Simulation summary

Crystal  Symmetry  Functional  Wavenumber of the lowest-lying q = 0 optical phonon computed with an ML potential (negative for an unstable mode) [cm⁻¹]  Maximum phonon frequency at Γ from a machine-learned interatomic potential (no NAC) [cm⁻¹]  Lowest phonon frequency at cell-doubling wavevectors from a machine-learning potential (negative if imaginary) [cm⁻¹]  MLIP minimum phonon frequency ω_min (negative if imaginary, otherwise 0) [cm⁻¹]  Maximum phonon frequency (machine-learning potential) [cm⁻¹]  Average phonon frequency from a machine-learning interatomic potential [cm⁻¹]
As₂BaK₂Sr  #187  a learned potential, harmonic, on a structure that the potential relaxed and DFT didn't  68  152  22  0  176  104
LiAlGe  F-43m  a learned potential, harmonic, on a structure that the potential relaxed and DFT didn't  302  342  87  0  419  253
As₂Sc₂Se₂Zr  #11  PET-MAD, harmonic, on a structure that the potential relaxed and DFT didn't  50  276  9  0  280  159
SrBe3O4  P-62c  a learned potential, harmonic, on a structure that the potential relaxed and DFT didn't  99  1019  64  0  1135  535